Computed values

| crystal | symmetry | method | distance to the next valence band [eV] |
|---|---|---|---|
| triclinic zirconium fluoride | No. 2 | DFT-r2SCAN | 0.15 |
| monoclinic BiZnF$_5$ | No. 15 | DFT-r2SCAN | 0.13 |
| monoclinic C$_{15}$H$_{22}$N$_2$ | No. 4 | r²SCAN+rVV10 | 0.00 |
| trigonal AgSb(PO$_4$)$_2$ | No. 147 | DFT-r2SCAN | 0.00 |
| monoclinic ordered Na$_{0.5}$Li$_{0.5}$NO$_3$ | No. 15 | DFT-r2SCAN | 0.00 |
| triclinic Nd$_2$(C$_2$O$_4$)(HPO$_3$)$_2$·4H$_2$O | No. 2 | DFT-r2SCAN | 0.05 |
| CsLiBaP2O7 | P21/c | DFT-r2SCAN | 0.00 |
| trigonal PbTiTeO$_6$ | No. 163 | DFT-r2SCAN | 1.18 |
| cubic Rb$_3$NbSe$_4$ | No. 217 | r²SCAN+rVV10 | 0.00 |
| K2Er4Cu4S9 | C2/m | DFT-r2SCAN | 0.01 |
| Tl3SmSb2Se6 | C2/m | r²SCAN+rVV10 | 0.32 |
| K2Sc2P2O | I4/mmm | DFT-r2SCAN | 0.34 |
| hexagonal TbTmH$_2$Br$_4$ | No. 187 | r²SCAN+rVV10 | 0.32 |
| triclinic HgAl$_2$Te$_3$Se | No. 1 | r²SCAN+rVV10 | 0.02 |
| C12H15N5O8 | P-1 | r²SCAN+rVV10 | 0.08 |
| BaSn2I6 | R-3m | r²SCAN+rVV10 | 0.17 |
| Sr₂AgGaF₈ | C2/m | DFT-r2SCAN | 0.91 |
| Ag4O2N2S | Pna21 | DFT-r2SCAN | 0.27 |
| tetragonal AgZn$_2$AlSe$_4$ | No. 121 | DFT-r2SCAN | 0.04 |
| trigonal K$_3$Y(BO$_3$)$_2$ | No. 164 | DFT-r2SCAN | 0.20 |
| Y2HgI6 | P-31m | r²SCAN+rVV10 | 1.13 |
| PbPa2O7 | R-3m | DFT-r2SCAN | 0.18 |
| RbLi₂InCl₆ | R3̄ | r²SCAN+rVV10 | 0.00 |
| triclinic C$_9$H$_{10}$NO$_9$Sm | No. 2 | r²SCAN+rVV10 | 0.12 |
| monoclinic BaIn$_2$As$_2$ | No. 10 | r²SCAN+rVV10 | 0.19 |
| Li4PtHfO6 | C2 | DFT-r2SCAN | 0.22 |
| monoclinic Hg$_2$SnS$_2$Br$_2$ | No. 14 | r²SCAN+rVV10 | 0.00 |
| triclinic C$_{15}$H$_{12}$N$_6$OPbS$_2$ | No. 2 | r²SCAN+rVV10 | 0.02 |
| β-Sn2P2O7 | P-1 | DFT-r2SCAN | 0.08 |
| tetragonal BaScHS$_2$ | No. 123 | DFT-r2SCAN | 0.52 |
| orthorhombic Sr$_3$SbAs | No. 59 | r²SCAN+rVV10 | 0.04 |
| rhombohedral Cs$_2$RaP$_2$O$_6$ | No. 166 | DFT-r2SCAN | 0.61 |